DFT results

r2SCAN+rVV10 gives a Zr atom (in C9H17N2Zr; bonded to 2 N and 5 C, and to 2 O of the surface) of the adsorbed product of the step O-H* + ZrCp(NMe2)3 → O-Zr(C5H5)(NMe2)2* + HNMe2 on hydroxylated wurtzite ZnO(0001), with 5.6 bridging OH per nm² (coverage 0.92 per nm²) (remark: the slab has an unscreened polarization field; the product may have lower forms) a shortest bond length Zr-N of 2.43 Å, a longest bond length Zr-N of 2.46 Å, a shortest bond length Zr-C of 2.58 Å, a longest bond length Zr-C of 2.61 Å, a shortest bond length Zr-O (to the surface) of 1.87 Å and a longest bond length Zr-O (to the surface) of 2.06 Å.